Calculated properties

PBE gives CaB₄ [P4/mbm] a density of 2.64 g/cm³, a cohesive energy of 5.78 eV/atom and a states at Fermi level of 0.15 per eV per atom.